Simulation summary

When the (10-10) surface of trigonal Ru2Ir [P-3m1, no. 164] (4.7 Å thick layer) is calculated with r2SCAN, the computed bandgap energy is 0.00 eV.

We ran PBEsol on a Lu_Ca center in monoclinic CaCrF5 [C2/c, no. 15] (substituted fraction x = 1/4) and found that its M_tot per cell is 13 Bohr magnetons and its maximum local spin moment is 2.699 Bohr magnetons.

We ran PET-MAD-S 1.6 (machine-learned potential) on a neutral Cd vacancy (site 2 of 4) in Cd2HgTe3 [Cm] (36-atom cell, from the pure elements) and found that its defect formation enthalpy ΔH_f is 2.43 eV.

We ran MACE-MPA-0 (machine-learned potential) on Cr3Pd2 [I4/mmm] (remark: doubtful: it relaxed to a cell whose proportions differ from the given one's by over 8%) and found that its min. optical phonon freq. at Γ (imag. as negative) is 90.01 cm-1.

We ran r2SCAN on monoclinic Pb3S2Te [C2/c, no. 15] (remark: doubtful) and found that its hole conductivity effective mass (directional harmonic mean) is 0.150 m_e.

When Ta substituting for W in Al2WO6 [P42/mnm] (1 in 4) is calculated with HSE06 (remark: doubtful: it includes the strain energy of another functional's geometry), the ΔE_sub is -0.33 eV.

When the (001) surface of monoclinic IrSiTe [P2_1/c, no. 14] (11.6 Å thick layer) is calculated with PET-OMAD-S+D3(BJ) (machine-learned potential), the specific surface energy is 1.77 J m⁻².

When Ti2AgCu3 [P3m1] is calculated with PBEsol, the average DOS within approximately ±0.2 eV of the Fermi level is 0.810 states/eV per atom.

We ran SevenNet-l3i5 (machine-learned potential) on a Se_S center (site 3 of 3) in hexagonal La3CuSiS7 [P6_3, no. 173] (substituted fraction x = 1/28) and found that its ΔE_sub is 0.46 eV.

When monoclinic Sn2Ni4SeS5 [Cm, no. 8] is calculated with rev-vdW-DF2 (remark: doubtful: it includes the strain energy of another functional's geometry), the ΔH_f is -0.45 eV per atom.

We ran LDA on Zn substituting for Cd in BaPt2Cd4 [P42/mnm] (1 in 16) and found that its average DOS within approximately ±0.4 eV of the Fermi level is 0.365 states/eV per atom.

When a Pb_Al center (3-fold site) in orthorhombic NiAl3 [Pnma, no. 62] (substituted fraction x = 1/24) is calculated with PET-MAD-S 1.6 (machine-learned potential), the ΔE_sub is 2.10 eV.

When orthorhombic CsGdMnSe3 [Cmcm, no. 63] is calculated with r2SCAN (remark: not the ground state), the maximum local spin moment is 6.811 Bohr magnetons.

When the (110) surface of cubic Cs2RbScF6 [Fm-3m, no. 225] (13.2 Å thick layer) is calculated with r2SCAN+SOC, the electron affinity χ is 0.98 eV.

When the (0001) surface of rhombohedral Nb3C2 [R-3c, no. 167] (7.5 Å thick layer) is calculated with r2SCAN+SOC, the specific surface energy is 3.40 J m⁻².

When a H_i^{0} center in tetragonal Hf3ZrC4 [P4/mmm, no. 123] (supercell of 32 atoms) is calculated with PBEsol, the average DOS within approximately ±0.4 eV of the Fermi level is 0.151 states/eV per atom.

When triclinic Y3PbGeSi2 [P-1, no. 2] is calculated with PET-OMAD-S (machine-learned potential), the θ_D^el is 258.8 K.

We ran LDA on the (010) surface of monoclinic CoAl2Si2 [C2/m, no. 12] (7.3 Å thick layer) and found that its average DOS within approximately ±0.2 eV of the Fermi level is 0.329 states/eV per atom.

We ran r2SCAN on a V_Cd^{0} center (site 5 of 5) in rhombohedral Cd5Zn2S4Se3 [R3m, no. 160] (supercell of 42 atoms) and found that its average outward movement of the atoms coordinating the defect site is -0.284 Å and its largest displacement magnitude among host-lattice atoms is 0.291 Å.

We ran PBEsol on the (0001) surface of FePt3 [P63/mmc] (8.9 Å film) and found that its specific surface energy is 1.88 J m⁻².

We ran r2SCAN on Pd substituting for Pt in SrMgHfPt2 [I-4m2] (1 in 10) and found that its unit-cell edge length a is 4.374 Å, its c lattice constant is 11.77 Å, its mean distance between the dopant and its 5 nearest neighbours is 2.727 Å and its relative change in mean atomic volume is 0.190 %.

When Cu3AgO4 [Pmmm] is calculated with r2SCAN, the computed bandgap energy is 0.00 eV.

When the (11-20) surface of MgNi4P2 [R-3m] (5.6 Å film) is calculated with HSE06, the average DOS within approximately ±0.2 eV of the Fermi level is 0.345 states/eV per atom.

When a Si_Ga center (site 3 of 3) in monoclinic Ga3Al4N7 [Cm, no. 8] (substituted fraction x = 1/6) is calculated with HSE06, the ΔE_sub is 0.67 eV.

We ran HSE06+D3(BJ) on a 2D form of orthorhombic NbWSSe3 [Pmn2_1, no. 31] (4L) (remark: doubtful) and found that its E_vac − E_F is 5.71 eV.

When the (110) surface of orthorhombic LaGa4Al [Cmcm, no. 63] (8.6 Å thick layer) is calculated with r2SCAN, the average nearest-neighbor distance is 2.673 Å, the film thickness t from the outermost nuclear positions is 7.152 Å and the minimum atomic pair distance r_min is 2.552 Å.

When SiTe [Cmc21] is calculated with rVV10, the unit-cell edge length a is 3.917 Å, the lattice parameter b is 14.53 Å, the c lattice constant is 4.108 Å, the density is 4.422 g/cc, the average nearest-neighbor distance is 2.488 Å and the average distance between Si and its 4 nearest neighbours is 2.488 Å.

When HgMg2TeSSe [Pm] is calculated with AM05 (remark: doubtful: it includes the strain energy of another functional's geometry), the mixing enthalpy with respect to P3m1 HgMg2S2Se and P3m1 HgMg2Te2Se is 13.77 meV per atom.

We ran LDA on the (010) surface of ZrO2 [C2/m] (10.4 Å film) and found that its IP is 6.03 eV.

When a P_S center (site 1 of 2) in triclinic Cd2SSe [P-1, no. 2] (substituted fraction x = 1/9) is calculated with HSE06 (remark: doubtful: it includes the strain energy of another functional's geometry), the ΔE_sub is 2.51 eV.

We ran HSE06 on the (001) surface of triclinic LiCdBO3 [P-1, no. 2] (16.5 Å thick layer) and found that its IP is 6.92 eV.

When tetragonal Sc2CrO6 [I-42m, no. 121] is calculated with r2SCAN, the unit-cell edge length a is 3.854 Å, the c lattice constant is 14.12 Å, the density is 3.768 g/cc, the average nearest-neighbor distance is 1.865 Å and the average distance between Sc and its 6 nearest neighbours is 2.136 Å.